Simulation summary

When the recoil ejection of HfF from the surface of initially bare monoclinic HfO2(-111), then modified (O replaced by 2 F: 0.8 per nm²) (kick along the outward normal to the group HfF as a whole with ligands that it shared with its neighbours, which has 5 Hf-O, 1 Hf-F and 1 F-Hf bonds to the surface and whose Hf lies 1.23 Å below the highest atom, 1.31 nm² cell at 0 K, one trajectory after a recoil of 19.28 eV, the departing fragment being the kicked atoms with any ligands that hung on them, less any that have broken away) is calculated with r²SCAN molecular dynamics (remark: may be off, as the trajectory didn't conserve energy well), the Δz_frag at t = 146.69 fs is 3.51 Å, the Δz_frag at t = 186.24 fs is 4.03 Å, the Δz_frag at t = 226.66 fs is 4.51 Å, the Δz_frag at t = 275.3 fs is 5.01 Å and the Δz_frag at t = 327.47 fs is 5.50 Å.